1. tetragonal Hf2RuN3 (I4/mmm, tetragonal): r²SCAN resistivity times mean free path, ρλ (along c) 73.55 10⁻¹⁶ Ω m²
2. hexagonal Au2Sn3In (P-6m2, hexagonal): GGA-PBEsol resistivity times mean free path, ρλ (along c) 7.972 10⁻¹⁶ Ω m²
3. Zr5Cd (P4/mmm): GGA-PBEsol resistivity times mean free path, ρλ (along c) 20.31 10⁻¹⁶ Ω m², Poisson's ratio (Hill average) 0.336, longitudinal speed of sound in a polycrystal 4.457 km/s, transverse speed of sound in a polycrystal 2.217 km/s, elastic Debye temperature 265.2 K
4. trigonal CTi2 (P-3m1, trigonal): r²SCAN resistivity times mean free path, ρλ (along c) 24.95 10⁻¹⁶ Ω m²
5. tetragonal ZrGaAl (P4/nmm, tetragonal): r²SCAN resistivity times mean free path, ρλ (along c) 16.03 10⁻¹⁶ Ω m²
6. tetragonal TiV2CN2 (I4mm, tetragonal): r²SCAN resistivity times mean free path, ρλ (along c) 47.61 10⁻¹⁶ Ω m²
7. hexagonal CaLu3 (P-6m2, hexagonal): r²SCAN resistivity times mean free path, ρλ (along c) 47.80 10⁻¹⁶ Ω m²
8. tetragonal CuZn2Ga (P4/mmm, tetragonal): r²SCAN resistivity times mean free path, ρλ (along c) 12.80 10⁻¹⁶ Ω m²
9. tetragonal Mg2NbAg3 (P4/mmm, tetragonal), with the lattice vectors of Mg2NbPd3: r²SCAN resistivity times mean free path, ρλ (along c) 26.19 10⁻¹⁶ Ω m²
10. hexagonal Hf2Al (P63/mmc, hexagonal): r²SCAN resistivity times mean free path, ρλ (along c) 11.12 10⁻¹⁶ Ω m²
11. tetragonal Ba3Sr (P4/mmm, tetragonal): r²SCAN resistivity times mean free path, ρλ (along c) 37.99 10⁻¹⁶ Ω m²
12. W2AlSb3 (P-4m2): r²SCAN resistivity times mean free path, ρλ (along c) 33.66 10⁻¹⁶ Ω m²
13. rhombohedral BaRhZn2 (R-3m, rhombohedral): r²SCAN resistivity times mean free path, ρλ (along c) 53.77 10⁻¹⁶ Ω m²
14. trigonal Ru3Ir2Ag (P3m1, trigonal): r²SCAN resistivity times mean free path, ρλ (along c) 13.45 10⁻¹⁶ Ω m²
15. trigonal TaNbTi2C2 (P3m1, trigonal): GGA-PBEsol resistivity times mean free path, ρλ (along c) 10.00 10⁻¹⁶ Ω m²
16. tetragonal In3Ga (I4/mmm, tetragonal): r²SCAN resistivity times mean free path, ρλ (along c) 7.111 10⁻¹⁶ Ω m²
17. tetragonal TiTaAu (P4/nmm, tetragonal): r²SCAN resistivity times mean free path, ρλ (along c) 18.43 10⁻¹⁶ Ω m²
18. SrRuRhSi2 (I-4m2): r²SCAN resistivity times mean free path, ρλ (along c) 12.19 10⁻¹⁶ Ω m²
19. tetragonal BaCuGa3 (I4mm, tetragonal): r²SCAN resistivity times mean free path, ρλ (along c) 21.73 10⁻¹⁶ Ω m²
20. tetragonal TaNi2Al3 (P4/mmm, tetragonal): r²SCAN resistivity times mean free path, ρλ (along c) 11.67 10⁻¹⁶ Ω m²
21. tetragonal HfCdZn (P4/nmm, tetragonal): r²SCAN resistivity times mean free path, ρλ (along c) 25.12 10⁻¹⁶ Ω m²
22. hexagonal GaSi5 (P-6m2, hexagonal), with the lattice vectors of GaAl5: r²SCAN resistivity times mean free path, ρλ (along c) 7.838 10⁻¹⁶ Ω m²
23. tetragonal nickel disilicide (NiSi2) (I4/mcm, tetragonal): r²SCAN resistivity times mean free path, ρλ (along c) 16.92 10⁻¹⁶ Ω m²
24. RuSn2 (I4/mcm): GGA-PBEsol resistivity times mean free path, ρλ (along c) 13.19 10⁻¹⁶ Ω m²